Computed values

With DFT-PBEsol, we obtain for TaNbW6 (P4/mmm, tetragonal) a heat of formation of -0.1 eV atom⁻¹.
Calculations on Tl2SnCl6 (Fm-3m) (-1.5% biaxial strain in the (001) plane) with HSE06@PBE yield a theoretical minimum direct band gap of 3.535 eV.
With SevenNet-l3i5 (machine-learned potential), we obtain for CuGaSi2O6 (R3) (-2% biaxial strain in the (0001) plane) an atomic volume of 9 Å^3/atom.
Calculations on Ti3NbSe3Te5 (P3m1) with DFT-HSE06 (remark: doubtful: it includes the strain energy of another functional's geometry) yield a heat of formation of -0.8 eV atom⁻¹.